HSE06 on r2SCAN geometries run on low-density non-crystalline InGaZnO4 (mass density 5.24 g/cm³), O atom (bonded to 1 In, 2 Ga and 1 Zn; 3.91 Å from the defect) at an O vacancy (charge 0; the missing O was bonded to 2 In and 2 Zn; nearest metals In at 2.1 Å, In at 2.1 Å, Zn at 2.5 Å, Zn at 2.6 Å and Ga at 3.7 Å) (remark: such values missed their lab check; a learned potential made the glass; includes a lasting rearrangement of the glass) finished: quadrupole coupling C_Q of ¹⁷O = -2.95 MHz